Simulation summary

When tetragonal V2AgCu (P4mm, #99) is calculated with hybrid DFT (HSE06) (remark: doubtful: it includes the strain energy of another functional's geometry), the enthalpy of formation is 0.24 eV atom⁻¹.